r²SCAN+rVV10 gives the band of the bend of OH bonded to Si (mixed with the Si-O stretch of OH bonded to Si; one mode per cell) at the reacting site before the step O-Hf(C5H5)(NMe2)(OH)* + H2O → O-Hf(C5H5)(OH)2* + HNMe2 (earlier: HfCp(NMe2)3 binds at O-H and loses NMe2 as HNMe2, then H2O replaces the grafted group's NMe2 with OH, releasing HNMe2) on α-cristobalite SiO2(101) with 4.9 single silanols per nm² (1.6 nm² cell) a weight of the assigned motion in the band of 52 %.